| Crystal | System | Functional | Remark | I–H distance in the transition state, breaking bond [Å] | Modulus of the imaginary harmonic frequency of the transition structure on a rigid slab [cm^-1] | q_Bader(ads) at the TS [e] | ZPE(TS) − ZPE(reactant state) [eV] |
|---|---|---|---|---|---|---|---|
| reaction HI* → H* + I* on Ru(0001) precovered with 1.3 hfac per nm² | 1.59 nm² cell, hfac: hexafluoroacetylacetonate | rev-vdW-DF2 | the saddle is mainly another motion than the bond's breaking | 1.71 | 444 | 0.22 | -0.03 |